First-principles data

When NbV2TiO8 (space group Pm) is calculated with GGA-PBEsol, the calculated bandgap energy is 0.00 eV. We ran r2SCAN+SOC on the (1 1 0) facet of In2TaTi3 (space group P4/mmm) (film 7.0 angstroms in thickness) and found that its calculated bandgap energy is 0.00 eV. We ran PBEsol+DMFT on Mn3Ge (space group Pm-3m) and found that its calculated bandgap energy is 0.00 eV. Experiment gives Mn3Ge (phase not stated) a band gap of 0 eV (a metal, no gap). We ran HISS on the (001) surface of tolovkite (IrSbS) (space group P213) (6.0 Å film) and found that its calculated bandgap energy is 1.28 eV. When Cs2AsP2 (space group C2/m) is calculated with GW (G0W0 from r2SCAN), the calculated bandgap energy is 1.92 eV. We ran CAM-B3LYP on In2Al3As2Sb3 (space group Cm) and found that its calculated bandgap energy is 3.90 eV. When the (1 1 1) facet of IrCa6Sr2 (space group Fm-3m) (film 6.5 angstroms in thickness) is calculated with optB88-vdW, the calculated bandgap energy is 0.00 eV. We ran HSE06 hybrid DFT on the (0 1 0) facet of RuMo2Nb3 (space group Cmmm) (film 13.5 angstroms in thickness) and found that its calculated bandgap energy is 0.00 eV. When Bi2Te2Se (space group Cm) is calculated with DD-PBE0, the calculated bandgap energy is 0.49 eV. As measured, Bi2Te2Se (R-3m) has a band gap of 0.3 eV (n-type). When CuMnGaSeS2 (space group P1) is calculated with evGW0@r2SCAN (remark: not the ground state), the calculated bandgap energy is 1.34 eV. When the (1 0 0) facet of ordered CdS0.4Se0.6 (space group Imm2) (film 8.5 angstroms in thickness) is calculated with HSE06 hybrid DFT, the calculated bandgap energy is 2.40 eV. When RhNi3Ag2 (space group P1) is calculated with HSE12s, the calculated bandgap energy is 0.00 eV. When a (110) surface slab of InCu2Zr (about 9 Å thick, with gold in place of the outermost copper) is calculated with HISS, the calculated bandgap energy is 0.00 eV. When the (11-20) surface of Ca2LaZn2Ga2 (space group R-3m) (11.1 Å film) is calculated with GGA-PBEsol, the calculated bandgap energy is 0.00 eV. We ran HSE12s on the (11-20) surface of Fe5Si (space group P-3m1) (3.9 Å film) and found that its calculated bandgap energy is 0.00 eV. When PbBaI (space group R-3m) is calculated with rev-vdW-DF2, the calculated bandgap energy is 0.00 eV.